Calculated properties

r2SCAN on r2SCAN+rVV10 geometries run on free-standing (011) slab of monoclinic (P21/c) HfO2 with 8 cation layers, NH3 uptake: 1 per 37 Å² per face (remark: not checked against measurements) finished: surface energy (mean of both faces, relative to the crystal and free NH3 at 0 K) = 1.0 J/m^2, energy with respect to the bulk monoclinic (P21/c) phase and isolated NH3 at 0 K = 283.5 meV per cation, total-energy change on adsorption per NH3 added to the pristine slab (negative if stabilizing) = -1.808 eV
one-shot HSE06 on r2SCAN+rVV10 orbitals and geometries run on free-standing (011) slab of monoclinic (P21/c) ZrO2 with 8 cation layers, HCl uptake: 1 per 38 Å² per face (remark: not checked against measurements) finished: surface energy (mean of both faces, relative to the crystal and free HCl at 0 K) = 0.4 J/m^2, energy with respect to the bulk monoclinic (P21/c) phase and isolated HCl at 0 K = 117.4 meV per cation, total-energy change on adsorption per HCl added to the pristine slab (negative if stabilizing) = -2.579 eV
r2SCAN on r2SCAN+rVV10 geometries run on a free-standing (101) film of 5 cation layers cut from tetragonal (P42/nmc) Hf0.5Zr0.5O2, indexed on a 3.6 × 3.6 × 5.2 Å cell, Hf and Zr in alternate planes, with 1 H2O taken up on each face per 45 Å² cell (remark: the same calculation in r2SCAN+rVV10 missed its lab check) finished: surface energy (mean of both faces, relative to the crystal and free H2O at 0 K) = 0.7 J/m^2, total-energy change on adsorption per H2O added to the pristine slab (negative if stabilizing) = -1.708 eV